First-principles data

We ran DD-PBE0 on HSE06 geometries on the (S_N + Va_Al) complex in wurtzite AlN (charge -1, spin 1/2, about C1 symmetry, nucleus: N with 4 Al at 1.88 to 1.90 Å, 2.89 Å from the atom with the most spin, the higher in isotropic coupling's size of 2 such) and found that its ¹⁴N isotropic hyperfine coupling constant is 4.14 MHz, its dipolar hyperfine coupling T of ¹⁴N (A∥ = A_iso + 2T) is 2.29 MHz, its e²Qq/h (¹⁴N) is 0.11 MHz and its Voronoi atomic spin population ρ is 0.038 electrons.